Simulation summary

wurtzite GaN (space group P63mc), As on N's site next to P on N's site, charge +1, spin 1/2, about C1 symmetry, nucleus: Ga with 3 N at 1.92 Å and 1 As at 2.35 Å, 2.35 Å from the atom with the most spin by PBEsol on HSE06 geometries (remark: the isotropic part lacks core polarization) -> A_iso(⁶⁹Ga) 82.5 MHz, dipolar hyperfine coupling T(⁶⁹Ga) (A∥ = A_iso + 2T) 25.1 MHz
beta-Ga2O3 (space group C2/m), Rh on Ga's site, charge +1, spin 1/2, on the Ga site with 6 O at a mean 2.00 Å, about Cs symmetry, nucleus: Ga with 6 O at 1.92 to 2.13 Å, 3.12 Å from the atom with the most spin, mean of 2 alike by PBEsol on HSE06 geometries (remark: the isotropic part lacks core polarization) -> A_iso(⁶⁹Ga) 17.8 MHz, dipolar hyperfine coupling T(⁶⁹Ga) (A∥ = A_iso + 2T) 1.12 MHz